Computed values

Formula  System  Method  Remark  Result
clean InP(110) surface  reaction CBr4(g) → CBr3* + Br* (dissociative adsorption; CBr3 goes to the P atom and Br to the In atom) at two top atoms that face each other across a trough (bare In and bare P), surface supercell of 1.47 nm²  r²SCAN+rVV10  -  ZPE shift of the forward reaction barrier, from the adsorbed state -0.04 eV; zero-point correction to E$_{TS}$, with the separated reactants as the zero of energy -0.03 eV; change in the pre-reaction adsorption energy on including ZPE 0.01 eV
bare wurtzite ZnO(10-10)  ordered monolayer of the carboxylic acid C12H25NO2 (R-COOH → RCOO* + H*, R = 11-aminoundecyl, H* on a surface anion), 4.47 molecules per nm², 3 per cell  optB88-vdW on rev-vdW-DF2 geometries  not checked against measurements  energy change per molecule on reaction of the gas with the uncoated surface (negative if energy is released) -3.42 eV
rutile tin dioxide  vanadium substituting for Sn, net spin moment: 1 μB for charge +2, 0 μB for charge +1  HISS  such values missed their lab check  vertical photoluminescence energy for electron capture at charge +2 1.78 eV; Franck-Condon photoionization energy for hole release from charge +2 2.27 eV
rupture of the Si–O bond of Si(OSiH$_3$)$_2$F-OSiH$_3$ (a molecular model of SiO$_2$) on attack by acetic acid in water  3 additional explicit water molecules, 1 M etchant, associative mechanism  ωB97M-V/C-PCM//B3LYP-D4  this method missed its lab check; the change with temperature is unreliable  log10 of the Eyring rate constant per bond (s⁻¹) at 80 °C and 1 M etchant -0.6